DFT results

Ni at the Σ5 (210)[001] symmetric tilt grain boundary in fcc Cu, one solute atom per 0.86 nm² by DFT (r2SCAN) (remark: not checked against measurements) => surface segregation energy from a substitutional site in bulk Cu, solute at its most stable site on either fracture surface (negative if bound) 0.01 eV